{"compound": "Ru2TaTi", "space_group": "Fm-3m", "method": "r2SCAN", "shear modulus [GPa]": 92, "elastic modulus [GPa]": 245}